| compound | space group | method | bulk modulus [GPa] | observed |
|---|---|---|---|---|
| Sn₂GeSi | P3m1 | PBE | 50 | - |
| Zr₄SeTe₇ | P3m1 | rVV10 | 33 | - |
| In6N5P | Cm | GFN1-xTB (tight binding) | 72 | - |
| CoAgAl₂ | P4/mmm | PBEsol | 138 | - |
| MgCd₃ | P-6m2 | PBE | 42 | MgCd3 (P63/mmc): bulk modulus = 40.1 GPa (Voigt average from measured stiffnesses) |
| VWB₄ | P-6m2 | PET-OMat-S (machine-learned potential) | 291 | - |
| InGa₂N₃ | Imm2 | PBEsol | 168 | - |
| BaHg | Pm-3m | PET-OMAD-S (machine-learned potential) | 27 | - |